{"formula": "ZrPd2Pt", "sg": "Cmcm", "xc": "r2SCAN meta-GGA", "heat of formation [eV per atom]": -0.9}
{"formula": "RbEuSiS4", "sg": "P2_12_12_1", "xc": "r²SCAN+rVV10", "heat of formation [eV per atom]": -1.5}